silicon (100)-(2×1) with a single hydrogen on each dimer atom, etch step (*O)2(*SiH)SiH + HCl(g) → (*O)2SiHCl + *SiH2 (HCl breaking the Si-Si dimer bond; O inserted in two of its back bonds), 1.18 nm² surface cell by r2SCAN+rVV10 -> bond length of the newly formed Si–Cl bond in the product state 2.04 Å, bond length of the newly formed Si–H bond in the product state 1.48 Å
Cl-terminated Si0.5Ge0.5(100)-(2×1) surface with one Cl per dimer atom, etch step (*Ge)(*GeCl)(*Si)SiCl + Cl(g) → (*Ge)(*Si)SiCl2 + *GeCl• (Cl• breaking the Si-Ge dimer bond, from the Si side), 1.22 nm² surface cell by r2SCAN+rVV10 (remark: one random arrangement of the alloy) -> bond length of the newly formed Si–Cl bond in the product state 2.07 Å
amorphous SiO2 with a surface OH concentration of 4.1 × 10¹⁴ cm⁻², etch step (*O)3Si(OH) + HCl(g) → (*O)3SiCl + H2O(g) (HCl replacing OH), site with one Si atom initially bonded to four O atoms (1.60, 1.63, 1.64, 1.64 Å), 1.45 nm² surface cell by r2SCAN+rVV10 (remark: one patch of a glass that a learned potential made; one site of one small amorphous model; the surface is metastable, as it has a lower form) -> bond length of the newly formed Si–Cl bond in the product state 2.03 Å